Calculated properties

r2SCAN+rVV10 run on Rb₂CaH₄(001)/SiO₂(001) [I-42d] interface finished: shortest interfacial contact distance = 1.47 Å
r2SCAN+rVV10 run on Pt₂Si(100)/Sr₂In₂O₅(100) interface finished: shortest interfacial contact distance = 1.62 Å
r2SCAN+rVV10 run on VTc(100)/As₂Te₃(001) interface finished: shortest interfacial contact distance = 2.39 Å, interfacial dipole energy = -0.362 eV
r2SCAN+rVV10 run on Fm-3m Fe3Si(111) on P-3m1 La2O2S(0001) finished: shortest interfacial contact distance = 1.88 Å, interfacial dipole energy = 0.985 eV